Simulation summary

At the r2SCAN meta-GGA level, InGaZnO₄:Se (R3m, 11.1% substitution on the Ga site, [Se] = 1.4×10²¹ cm⁻³) (crystal with Ga and Zn in separate layers, periodic array of neutral dopants, at the undoped r2SCAN lattice, site symmetry m, no spin-orbit coupling) (remark: not checked against measurements; another form is close in energy, and other methods may prefer it) shows a calculated average majority-spin Se p-level energy in the gap above the valence-band edge of 0.87 eV, a calculated lower edge of the majority-spin Se p in-gap level relative to the valence band maximum of 0.82 eV, a calculated upper edge of the majority-spin Se p in-gap level relative to the VBM of 0.89 eV, an occupied fraction of the majority-spin Se p-derived defect level in the energy gap of 100 % and a Se projection of the majority-spin Se p-like in-gap band of 43 %.